a missing O atom near the interface of noncrystalline SiO2 with the β-Ga2O3(-201) surface (site 1.7 Å inside β-Ga2O3, measured from interface 2, coordinated by 3 Ga) was studied in HSE06 (remark: one site in one model; a metastable level; includes a wider rearrangement of the stack; this method missed its lab check; includes rebonding), where its vertical level above valence band of β-Ga2O3 (charge 0 to +1) equals 0.98 eV, its relaxation energy after the vertical transition (charge 0 to +1) equals 1.89 eV and its mass-weighted displacement ΔQ between the charge states (+1/0) equals 20.1 amu^½ Å.